Simulation summary

According to r2SCAN, rhombohedral Na4LaCe3S8 [R-3m, #166] has a mean Bader basin volume (Na) of 9.8 Å³, a mean Bader basin volume (La) of 21.0 Å³, a mean Bader basin volume (Ce) of 20.4 Å³ and a mean Bader basin volume (S) of 35.0 Å³.
According to r2SCAN+rVV10, orthorhombic calcium chlorite (Ca(ClO2)2) [Ccce, #68] has a mean Bader basin volume (Ca) of 11.8 Å³, a mean Bader basin volume (Cl) of 16.4 Å³ and a mean Bader basin volume (O) of 13.4 Å³.